freestanding HfO<sub>2</sub> membrane with (101) faces and 5 cation layers, derived from the monoclinic P21/c polymorph, bare; r2SCAN+rVV10 (remark: not checked against measurements); modulus of the in-plane polar displacement u<sub>IP</sub> (cations relative to anions, slab centre) 0.023 Å; out-of-plane cation–anion polar displacement magnitude δ<sub>⊥</sub> at the film center 0.007 Å